First-principles data

tetragonal lanthanum zinc aluminum germanide (La2Zn4AlGe3) (P-4m2) by r²SCAN => ω_p 3.87 eV, rms band velocity at the Fermi level 6.58 ×10⁵ m/s, product of resistivity and mean free path 23.6 ×10⁻¹⁶ Ω m², ω_p,min 2.81 eV, ω_p,max 4.30 eV, ρλ along the most favorable axis 20.3 ×10⁻¹⁶ Ω m²
Rh3AuGa2 (P4/mmm) by r²SCAN => ω_p 4.98 eV, rms band velocity at the Fermi level 5.33 ×10⁵ m/s, product of resistivity and mean free path 11.4 ×10⁻¹⁶ Ω m², ω_p,min 3.79 eV, ω_p,max 5.49 eV, ρλ along the most favorable axis 9.31 ×10⁻¹⁶ Ω m²
Sc5Mg2Ir2Au (P4/mbm) by r²SCAN => ω_p 2.55 eV, rms band velocity at the Fermi level 2.39 ×10⁵ m/s, product of resistivity and mean free path 20.4 ×10⁻¹⁶ Ω m², ω_p,min 2.03 eV, ω_p,max 3.35 eV, ρλ along the most favorable axis 13.9 ×10⁻¹⁶ Ω m²
tetragonal La3Rh2B2N3 (I4/mmm) by r²SCAN => ω_p 3.60 eV, rms band velocity at the Fermi level 6.12 ×10⁵ m/s, product of resistivity and mean free path 24.0 ×10⁻¹⁶ Ω m², ω_p,min 2.83 eV, ω_p,max 3.93 eV, ρλ along the most favorable axis 20.0 ×10⁻¹⁶ Ω m²
cubic V-W-Cr compound V2WCr (Fm-3m) by r²SCAN => ω_p 4.94 eV, rms band velocity at the Fermi level 4.29 ×10⁵ m/s, product of resistivity and mean free path 9.15 ×10⁻¹⁶ Ω m²
Hf4Zn (I4/mmm) by r²SCAN => ω_p 3.81 eV, rms band velocity at the Fermi level 3.36 ×10⁵ m/s, product of resistivity and mean free path 12.8 ×10⁻¹⁶ Ω m², ω_p,min 2.49 eV, ω_p,max 4.32 eV, ρλ along the most favorable axis 10.3 ×10⁻¹⁶ Ω m²
cubic La-Pd-Al compound La3Pd4Al4 (I-43m) by r²SCAN => ω_p 2.56 eV, rms band velocity at the Fermi level 2.10 ×10⁵ m/s, product of resistivity and mean free path 18.4 ×10⁻¹⁶ Ω m²
orthorhombic yttrium gallium silicide (Y2GaSi2) (Immm) by r²SCAN => ω_p 4.29 eV, rms band velocity at the Fermi level 5.58 ×10⁵ m/s, product of resistivity and mean free path 16.4 ×10⁻¹⁶ Ω m², ω_p,min 3.15 eV, ω_p,max 5.21 eV, ρλ along the most favorable axis 12.2 ×10⁻¹⁶ Ω m²
orthorhombic calcium iron oxide (Ca2FeO4) (Pbam) by r2SCAN+U => ω_p 0.29 eV, rms band velocity at the Fermi level 1.30 ×10⁵ m/s, product of resistivity and mean free path 916 ×10⁻¹⁶ Ω m², ω_p,min 0.19 eV, ω_p,max 0.40 eV, ρλ along the most favorable axis 461 ×10⁻¹⁶ Ω m²
rhombohedral Y-Ir-Ga compound Y4Ir2Ga (R-3m) by r²SCAN => ω_p 3.67 eV, rms band velocity at the Fermi level 4.82 ×10⁵ m/s, product of resistivity and mean free path 18.0 ×10⁻¹⁶ Ω m², ω_p,min 3.60 eV, ω_p,max 3.80 eV, ρλ along the most favorable axis 16.6 ×10⁻¹⁶ Ω m²
tetragonal Mg-Ag-Ga compound Mg5Ag4Ga4 (I4/m) by r²SCAN => ω_p 5.92 eV, rms band velocity at the Fermi level 8.86 ×10⁵ m/s, product of resistivity and mean free path 13.3 ×10⁻¹⁶ Ω m², ω_p,min 5.44 eV, ω_p,max 6.79 eV, ρλ along the most favorable axis 10.6 ×10⁻¹⁶ Ω m²
hexagonal Zr-Pd compound Zr7Pd3 (P63mc) by r²SCAN => ω_p 1.15 eV, rms band velocity at the Fermi level 1.03 ×10⁵ m/s, product of resistivity and mean free path 43.7 ×10⁻¹⁶ Ω m², ω_p,min 1.10 eV, ω_p,max 1.25 eV, ρλ along the most favorable axis 37.6 ×10⁻¹⁶ Ω m²
monoclinic sodium cobalt niobium sulfide (NaCoNbS3) (P21/m) by r²SCAN => ω_p 0.64 eV, rms band velocity at the Fermi level 1.35 ×10⁵ m/s, product of resistivity and mean free path 194 ×10⁻¹⁶ Ω m², ω_p,min 0.15 eV, ω_p,max 1.07 eV, ρλ along the most favorable axis 72.1 ×10⁻¹⁶ Ω m²
monoclinic barium telluride (Ba6Te5) (C2/m) by r2SCAN+rVV10 => ω_p 1.62 eV, rms band velocity at the Fermi level 3.19 ×10⁵ m/s, product of resistivity and mean free path 63.4 ×10⁻¹⁶ Ω m², ω_p,min 1.44 eV, ω_p,max 1.86 eV, ρλ along the most favorable axis 47.3 ×10⁻¹⁶ Ω m²
orthorhombic copper tin telluride (Cu2SnTe3) (Imm2) by r2SCAN+rVV10 => ω_p 0.88 eV, rms band velocity at the Fermi level 3.56 ×10⁵ m/s, product of resistivity and mean free path 243 ×10⁻¹⁶ Ω m², ω_p,min 0.72 eV, ω_p,max 1.07 eV, ρλ along the most favorable axis 171 ×10⁻¹⁶ Ω m²
cubic V-Ir-Ga compound V6IrGa (Pm-3) by r²SCAN => ω_p 2.99 eV, rms band velocity at the Fermi level 2.21 ×10⁵ m/s, product of resistivity and mean free path 13.8 ×10⁻¹⁶ Ω m²
monoclinic magnesium cobalt silicide (Mg2CoSi2) (C2/m) by r²SCAN => ω_p 3.98 eV, rms band velocity at the Fermi level 5.49 ×10⁵ m/s, product of resistivity and mean free path 18.0 ×10⁻¹⁶ Ω m², ω_p,min 3.08 eV, ω_p,max 4.91 eV, ρλ along the most favorable axis 12.2 ×10⁻¹⁶ Ω m²
tetragonal Sc-Rh-Pt compound Sc5Rh4Pt (P4/mmm) by r²SCAN => ω_p 4.38 eV, rms band velocity at the Fermi level 5.59 ×10⁵ m/s, product of resistivity and mean free path 15.5 ×10⁻¹⁶ Ω m², ω_p,min 3.90 eV, ω_p,max 4.61 eV, ρλ along the most favorable axis 14.2 ×10⁻¹⁶ Ω m²
tetragonal Y-Rh-Au compound Y2RhAu (P4/mmm) by r²SCAN => ω_p 6.04 eV, rms band velocity at the Fermi level 7.59 ×10⁵ m/s, product of resistivity and mean free path 10.5 ×10⁻¹⁶ Ω m², ω_p,min 6.01 eV, ω_p,max 6.05 eV, ρλ along the most favorable axis 10.3 ×10⁻¹⁶ Ω m²
trigonal Mg-Rh-Pd compound Mg6RhPd2 (P-3m1) by r²SCAN => ω_p 5.53 eV, rms band velocity at the Fermi level 6.85 ×10⁵ m/s, product of resistivity and mean free path 12.1 ×10⁻¹⁶ Ω m², ω_p,min 5.17 eV, ω_p,max 5.70 eV, ρλ along the most favorable axis 11.5 ×10⁻¹⁶ Ω m²
hexagonal niobium zinc carbide (Nb4ZnC3) (P63/mmc) by r²SCAN => ω_p 1.56 eV, rms band velocity at the Fermi level 2.86 ×10⁵ m/s, product of resistivity and mean free path 63.3 ×10⁻¹⁶ Ω m², ω_p,min 1.08 eV, ω_p,max 1.76 eV, ρλ along the most favorable axis 49.2 ×10⁻¹⁶ Ω m²
tetragonal Sc-Ni-Pd compound Sc3NiPd2 (P4/mmm) by r²SCAN => ω_p 5.98 eV, rms band velocity at the Fermi level 6.14 ×10⁵ m/s, product of resistivity and mean free path 8.80 ×10⁻¹⁶ Ω m², ω_p,min 5.92 eV, ω_p,max 6.11 eV, ρλ along the most favorable axis 8.78 ×10⁻¹⁶ Ω m²
tetragonal Ba-Mg-Ag-Au compound BaMg2AgAu (I4mm) by r²SCAN => ω_p 4.63 eV, rms band velocity at the Fermi level 6.90 ×10⁵ m/s, product of resistivity and mean free path 16.7 ×10⁻¹⁶ Ω m², ω_p,min 4.06 eV, ω_p,max 4.89 eV, ρλ along the most favorable axis 14.8 ×10⁻¹⁶ Ω m²
ScNi6Si4 (P-6m2) by r²SCAN => ω_p 3.09 eV, rms band velocity at the Fermi level 2.99 ×10⁵ m/s, product of resistivity and mean free path 18.9 ×10⁻¹⁶ Ω m², ω_p,min 2.87 eV, ω_p,max 3.49 eV, ρλ along the most favorable axis 14.0 ×10⁻¹⁶ Ω m²
tetragonal Sc-Pt-Cu compound ScPt2Cu (I4/mmm) by r²SCAN => ω_p 5.19 eV, rms band velocity at the Fermi level 6.94 ×10⁵ m/s, product of resistivity and mean free path 13.2 ×10⁻¹⁶ Ω m², ω_p,min 4.97 eV, ω_p,max 5.60 eV, ρλ along the most favorable axis 11.2 ×10⁻¹⁶ Ω m²
rhombohedral Sr-Ca-Pd compound Sr2CaPd9 (R-3m) by r²SCAN => ω_p 2.87 eV, rms band velocity at the Fermi level 2.57 ×10⁵ m/s, product of resistivity and mean free path 19.3 ×10⁻¹⁶ Ω m², ω_p,min 2.25 eV, ω_p,max 3.13 eV, ρλ along the most favorable axis 16.3 ×10⁻¹⁶ Ω m²
tetragonal titanium molybdenum boride (Ti2MoB2) (P4/mbm) by r²SCAN => ω_p 5.06 eV, rms band velocity at the Fermi level 4.92 ×10⁵ m/s, product of resistivity and mean free path 9.77 ×10⁻¹⁶ Ω m², ω_p,min 4.24 eV, ω_p,max 6.40 eV, ρλ along the most favorable axis 6.40 ×10⁻¹⁶ Ω m²
orthorhombic cesium nickel neptunium sulfide (CsNiNp2S4) (Cmcm) by r²SCAN => ω_p 1.16 eV, rms band velocity at the Fermi level 1.88 ×10⁵ m/s, product of resistivity and mean free path 72.4 ×10⁻¹⁶ Ω m², ω_p,min 0.30 eV, ω_p,max 1.52 eV, ρλ along the most favorable axis 44.0 ×10⁻¹⁶ Ω m²
tetragonal Hf-Pt-Sn compound Hf2Pt2Sn (P4/mbm) by r²SCAN => ω_p 4.37 eV, rms band velocity at the Fermi level 6.18 ×10⁵ m/s, product of resistivity and mean free path 16.8 ×10⁻¹⁶ Ω m², ω_p,min 3.27 eV, ω_p,max 5.99 eV, ρλ along the most favorable axis 9.35 ×10⁻¹⁶ Ω m²
tetragonal Y-Ni-Ru-Ga compound YNiRuGa2 (I-4m2) by r²SCAN => ω_p 4.08 eV, rms band velocity at the Fermi level 4.60 ×10⁵ m/s, product of resistivity and mean free path 14.2 ×10⁻¹⁶ Ω m², ω_p,min 3.80 eV, ω_p,max 4.59 eV, ρλ along the most favorable axis 11.4 ×10⁻¹⁶ Ω m²
monoclinic Y-Ru compound Y5Ru2 (C2/c) by r²SCAN => ω_p 1.82 eV, rms band velocity at the Fermi level 2.06 ×10⁵ m/s, product of resistivity and mean free path 33.2 ×10⁻¹⁶ Ω m², ω_p,min 1.57 eV, ω_p,max 1.98 eV, ρλ along the most favorable axis 29.3 ×10⁻¹⁶ Ω m²
ZrCuSi (Pnma) by r²SCAN => ω_p 3.16 eV, rms band velocity at the Fermi level 3.84 ×10⁵ m/s, product of resistivity and mean free path 19.6 ×10⁻¹⁶ Ω m², ω_p,min 2.76 eV, ω_p,max 3.80 eV, ρλ along the most favorable axis 14.0 ×10⁻¹⁶ Ω m²